Simulation summary

With DFT-PBEsol, we obtain for the (10-10) surface of hexagonal Ba2CuZn (No. 194) (t_film = 3.9 Å) a work function of 2.74 eV.
With optB88-vdW, we obtain for the (11-20) surface of trigonal Mg6Pd2Cu (No. 164) (t_film = 6.9 Å) a work function of 4.07 eV.
With DFT-PBEsol, we obtain for the (110) surface of cubic MnFe2Ga (No. 225) (t_film = 4.0 Å) (remark: not the ground state; doubtful: the run may have ended in a false, metastable or unconverged electronic or spin state) a work function of 4.77 eV.
With DFT (LDA), we obtain for the (100) surface of orthorhombic Zr3As2 (No. 62) (t_film = 10.5 Å) a work function of 4.07 eV.
Calculations on a film with its surfaces parallel to the (001) planes of Ag4Cu5 (t_film ≈ 12 Å, surface ∥ parent {531}_cubic, outermost Ag → Al) with hybrid DFT (HSE06) yield a work function of 4.27 eV.
With rev-vdW-DF2, we obtain for the (100) surface of tetragonal TaNb2Si2 (No. 127) (t_film = 13.4 Å) a work function of 4.52 eV.
With DFT-PBEsol, we obtain for the (001) surface of tetragonal CrNi4 (No. 87) (t_film = 3.4 Å) a work function of 4.92 eV.
Calculations on the (100) surface of tetragonal Ir4Ni (No. 87) (t_film = 11.9 Å) with DFT-PBEsol yield a work function of 5.09 eV.
With DFT-PBEsol, we obtain for the (101) surface of tetragonal Ta2Pt (No. 139) (t_film = 13.7 Å) a work function of 4.38 eV.
With DFT-PBEsol, we obtain for a film with its surfaces parallel to the (110) planes of NiAl5 (approximately 8 Å thick, with Co on the outermost Al sites) a work function of 4.53 eV.
With r²SCAN+SOC, we obtain for the (110) surface of tetragonal Ba5Ga (No. 123) (t_film = 11.7 Å) a work function of 2.32 eV.
With DFT (r2SCAN), we obtain for the (110) surface of tetragonal HfTi4C2N3 (No. 107) (t_film = 8.6 Å) a work function of 3.03 eV.
With DFT (r2SCAN), we obtain for silicon replacing phosphorus in a sheet of RhPCl2 (1-in-9 replacement) (remark: doubtful) a work function of 6.91 eV.
With DFT (r2SCAN), we obtain for the (100) surface of tetragonal Ag8Sb (No. 139) (t_film = 13.0 Å) a work function of 4.08 eV.
With DFT (LDA), we obtain for a film with its surfaces parallel to the (10-10) planes of MgSc2B6 (t_film ≈ 14 Å, surface ∥ parent {11-20}_hex, Zr replacing the outermost Sc) a work function of 4.13 eV.
With hybrid DFT (HSE06), we obtain for the (10-10) surface of BaRh2Sn (P63/mmc) (3.9 Å film) a work function of 2.73 eV.